At the r2SCAN+U level, orthorhombic CuFeSc2O5 (Pmn21, No. 31) shows a net moment of 0.0 μB per atom.
At the r2SCAN+rVV10 level, MgTe2I6 (Fddd) shows a net moment of 0.0 μB per atom.
At the DFT-r2SCAN level, orthorhombic ReB (Cmcm, No. 63) shows a net moment of 0.0 μB per atom.
According to DFT-r2SCAN, hexagonal ZrMoN2 (P63/mmc, No. 194) has a net moment of 0.0 μB per atom.
At the DFT-r2SCAN level, orthorhombic DyZr3N2 (Imm2, No. 44) (remark: 4f moments left out) shows a net moment of 0.0 μB per atom.
At the revTPSS level, Fe3CoB2 (Cmmm) shows a net moment of 1.1 μB per atom.
At the DFT-r2SCAN level, AgScMoO5 (C2/c) shows a net moment of 0.0 μB per atom.
According to DFT-r2SCAN, hexagonal Cr6Ga3CN2 (P63/mcm, No. 193) has a net moment of 0.0 μB per atom.
At the DFT-r2SCAN level, monoclinic ScTa3 (Pm, No. 6) shows a net moment of 0.0 μB per atom.
At the DFT-r2SCAN level, trigonal BeGa2SiN4 (P3m1, No. 156) shows a net moment of 0.0 μB per atom.
At the r2SCAN+rVV10 level, trigonal AuIn2Bi (P-3m1, No. 164) shows a net moment of 0.0 μB per atom.
According to DFT-r2SCAN, tetragonal Mn2AlSn3Si3 (I4/mmm, No. 139) has a net moment of 0.0 μB per atom.
According to DFT-r2SCAN, orthorhombic Cu5NiAl6Se12 (Pmm2, No. 25) (remark: the magnetic order is undecided) has a net moment of 0.0 μB per atom.
At the r2SCAN+rVV10 level, trigonal CuC5 (P-3m1, No. 164) shows a net moment of 0.0 μB per atom.
According to r2SCAN+rVV10, Mg2MoSe3 (P4/nmm) (remark: the magnetic order is undecided) has a net moment of 0.0 μB per atom.
At the r2SCAN+rVV10 level, monoclinic ZrNbMoS5 (Pc, No. 7) shows a net moment of 0.0 μB per atom.